First-principles data

Formula  Symmetry  Case  Theory  Bader charge of the Cr atom (defect charge +1) [e]  Bader charge of the Cr atom (defect charge 0) [e]  Bader charge of the Cr atom (defect charge -1) [e]
Ge4SeS3  P-1  Cr on Ge's site, an ordered alloy, on the 2i site with 2 S + 1 Se neighbours at a mean 2.48 Å  r²SCAN+rVV10  1.26  1.14  0.98